First-principles data

[HISS] N dangling bond bonded to two Si and one Ga, close to the interface of Si₃N₄ on polar Al₀.₂₅Ga₀.₇₅N faces, 1.1 Å into the amorphous Si3N4 from interface 1, the metal face, (0001), of Al0.25Ga0.75N against Si3N4 (remark: one site in one model; the same calculation in HSE06 missed its lab check): transition level above valence band of Al0.25Ga0.75N (+1/0) = 1.81 eV, transition level above valence band of Al0.25Ga0.75N (0/-1) = 2.14 eV
[TASK] missing O atom near the interface of an Al₂O₃ film on Al₀.₂₅Ga₀.₇₅N(0001), 3.9 Å into the amorphous Al2O3 from interface 2, the N face, (000-1), of Al0.25Ga0.75N against Al2O3, at a site bonded to 4 Al (remark: one site in one model; a metastable level in HSE06; the glass itself may hold the carrier; the same calculation in HSE06 missed its lab check): transition level above valence band of Al0.25Ga0.75N (+1/0) = 2.96 eV